DFT results

[r²SCAN] Al₃Bi₄Cd₄GaTe₄ (R3m): formation energy referenced to the R3m phases of CdGaBiTe and CdAlBiTe = 1.007 meV atom⁻¹